Calculated properties

crystal & case & functional & remark & barrier height from the adsorbed reactant to the transition state [eV] & E$_a$,app (from the gas-phase reactant) [eV] \\
\hline
reaction Pt(CH2CHCH2)2* → Pt(CH2CHCH2)* + CH2CHCH2* on Si-terminated PtSi(011) (axes b < a < c) precovered with 3.8 N(CH3)2 per nm² & 1.58 nm² cell & rev-vdW-DF2 & this method missed its lab check on clean surfaces' barriers & 0.25 & -1.58 \\